Computed values

Within PBE0, Hg3S2Se (No. 156) (P = 2 GPa) is found to have a computed bandgap of 0.59 eV.

A freestanding sheet of MoZrTaSe6 was studied in DFT (r2SCAN), where its DOS near EF (about ±0.2 eV) equals 0.438 states/eV per atom and its maximum site-projected spin moment equals 1.715 μ_B.

ordered AlP0.75As0.25 (No. 8) was studied in PET-OMat-S (machine-learned potential), where its incompressibility equals 79 GPa.

Within Stillinger-Weber (force field), ordered Cd0.375Zn0.625S (No. 156) is found to have a Hill-averaged shear modulus GH of 35.45 GPa, an isotropic Young's modulus in the Voigt–Reuss–Hill (VRH) scheme of 92.94 GPa, an elastic constant C11 of 138.4 GPa, an elastic constant C12 of 56.54 GPa, an elastic constant C13 of 53.67 GPa and an elastic constant C33 of 132.7 GPa.